DFT results

## H2 adsorbed on Mo(321) precovered with 10.8 O per nm², 1.11 nm² cell
RPBE//rev-vdW-DF2 results
remark: the same calculation in rev-vdW-DF2 missed its lab check on clean surfaces
surface binding energy of the adsorbate, Eb (negative if bound): -0.15 eV

## AlCpCl2 adsorbed on Al/Cu-terminated θ-CuAl2(101)
RPBE//rev-vdW-DF2 results
remark: the same calculation in rev-vdW-DF2 missed its lab check
surface binding energy of the adsorbate, Eb (negative if bound): -0.42 eV
formation energy (reference phases: Al(s), CH4(g), HCl(g), H2(g)): 4.00 eV